Simulation summary

Task: estimate the r2SCAN result for Znᵢ in GaN (gallium mononitride) (in the q = +2 charge state).
Answer: Zn-N bond length (3 nearest N atoms) 2.00 Å, radial force constant k_r between Zn and each of its 3 nearest N neighbours 7.2 eV/Å², Zn-Ga bond length (3 nearest Ga atoms) 2.38 Å, radial force constant k_r between Zn and each of its 3 nearest Ga neighbours 7.4 eV/Å², distance from Zn to each of its 4th through 6th closest Ga neighbors 2.52 Å and radial spring constant between zinc and the 4th to 6th closest gallium atoms 5.4 eV/Å²